Calculated properties

Compound; Symmetry; Case; Theory; Remark; Result; measured
orthorhombic RuNi₃Si₈; Cmmm; -; r²SCAN; -; density of states within about 0.4 eV of the Fermi level 0.223 states/eV per atom; -
CuAu-ordered Ga₀.₅Al₀.₅As; P4̄m2; neutral Al on the Ga site, 32-atom supercell; HSE06@PBE; -; "computed widest gap near the Fermi level 1.611 eV; computed gap between filled and empty levels 1.611 eV"; -
rhombohedral calcium dichloride (CaCl₂); R3̄m; S atom occupying a Cl lattice site, site fraction 1/32; SevenNet-l3i5+D3(BJ) (machine-learned potential); -; substitution energy 2.60 eV; -
germanium(II) telluride (GeTe); -; 2D sheet; PW91; -; electron affinity 3.36 eV; -
10H-plumbous iodide; P3m1; -; HSE06@PBE; -; computed band gap 2.88 eV; PbI2 (hexagonal, P-3m1): band gap = 2.3 eV (300 K, direct)
hexagonal tungsten monophosphide (WP); P6̄m2; (112̄0) facet, film 4.8 angstroms in thickness; LDA; -; work function 4.76 eV; -
SrGaSiH; P3m1; (11-20) surface, 4.2 Å film; r²SCAN; doubtful; shortest distance between two atoms 1.646 Å; -
trigonal Co₂AlSi₂ (0001); P3̄m1; film 18.5 angstroms in thickness; r²SCAN; -; density of states within about 0.2 eV of the Fermi level 0.274 states/eV per atom; -